Simulation summary

Formula	System	Method	Remark	Result
α-Al2O3 with a hydroxylated (0001) facet carrying terminal OH at 5.1 nm⁻² and bridged OH at 5.1 nm⁻²	surface Al atom (bonded to 3 O, and to Cl of the adsorbate; 1.7 Å below the adsorbate-free surface's top heavy atom) beside reacted BCl3 (split into BCl2 (on O) and Cl (on Al)), adsorbed at an areal density of 0.73/nm²	r2SCAN on r2SCAN+rVV10 geometries	other products may be lower	initial-state Bader charge of Al (no core hole) 2.46 e; final-state Bader charge of Al, including the core-hole charge 2.88 e
aluminum nitride	sulfur–silicon defect pair (SN–SiAl), charge 0, atom: Al with 3 N at 1.85 to 1.86 Å and 1 S at 2.24 Å, 2.2 Å from the defect	r2SCAN	-	ground-state partial charge on aluminum from Bader analysis 2.38 e; shift in the QTAIM atomic charge of Al from its value in the defect-free crystal -0.02 e